DFT results

crystal, space group, case, method, result
monoclinic Bi4SnSe4, C2/m, with the lattice vectors of Bi4SnTe4, r²SCAN, mean distance to the nearest neighbour 2.848 Å; mean distance from the Se site to its first shell of neighbours 3.109 Å
monoclinic Sr3MoO6, C2/m, -, GW (G0W0 from r2SCAN), theoretical smallest direct gap 4.124 eV; median energy of the optical transitions 9.275 eV